Compound & Symmetry & Case & Method & Remark & Surface formation energy [J m⁻²] \\
\hline
Mg2AgB3 & Cmcm & (190) face & r2SCAN meta-GGA & - & 1.24 \\
AgCuGa2O4 & P-6m2 & (20-21) face & r2SCAN meta-GGA & may be polar & 1.07 \\
CuSi2P3 & Cc & (11-1) face & r2SCAN meta-GGA & may be polar & 1.02 \\
Zr5Si4 & P4_12_12 & (302) face & r2SCAN meta-GGA & - & 2.03 \\
NaTaO2 & P6_3/mmc & (0001) face & r2SCAN meta-GGA & may be polar & 1.80 \\
Na5Ca2LaN2 & R-3m & (0001) surface & r²SCAN+rVV10 & - & 0.27 \\
ScW4C5 & P63/mmc & (10-12) surface & r2SCAN meta-GGA & - & 3.25 \\
LuS2 & P2_1/c & (110) face & r²SCAN+rVV10 & - & 0.82 \\
PtZn3 & Pm-3m & (111) face & r2SCAN meta-GGA & - & 1.01 \\
Gd2Si2O7 & P-1 & (010) face & r2SCAN meta-GGA & - & 0.93 \\
β-MnS & - & (110) face & r²SCAN+rVV10 & - & 0.78 \\
Mo4ReSi3 & I4/mcm & (411) face & r2SCAN meta-GGA & - & 2.50 \\
Cu7Be6 & P4/m & (321) surface & r2SCAN meta-GGA & - & 1.92 \\
Ca2Cu3Zn8Al6 & Cmcm & (111) face & r2SCAN meta-GGA & - & 1.21 \\
TaW2B & Cmcm & (130) face & r2SCAN meta-GGA & - & 3.39 \\
BaZn3GeN4 & Cm & (100) surface & r2SCAN meta-GGA & may be polar & 0.93 \\